Calculated properties

Compound, Symmetry, Method, Remark, Formation energy [eV per atom]
CaRh3InGe, P-6m2, r2SCAN+D3(BJ)-ATM+SOC, -, -0.55
SrSnF6, R-3, DFT-HSE06, -, -3.22
monoclinic AuAsSe, "Cm, No. 8", MS2, doubtful: it includes the strain energy of another functional's geometry, 0.05
BaNiBiO6, P312, DFT-PBEsol, -, -1.19
MgAl2Se4 spinel, -, MACE-MPA-0 (machine-learned potential), -, -0.96
cubic FeIrRhGe, "F-43m, No. 216", DFT-PBEsol, -, -0.14
InGa4P2Bi3, I-4m2, MACE-MPA-0 (machine-learned potential), -, -0.09
monoclinic Ge5SSeTe3, "Cm, No. 8", DFT-HSE06, -, -0.09
hexagonal CsRbY2Se4, "P-6m2, No. 187", DFT-r2SCAN, -, -2.04
monoclinic In2Al4Se5S, "Cm, No. 8", rVV10, -, -0.66
monoclinic KCd2InTeSe3, "Cm, No. 8", DFT-HSE06, -, -0.78
orthorhombic Ca2MgRh2, "Immm, No. 71", DFT-PBEsol, -, -0.36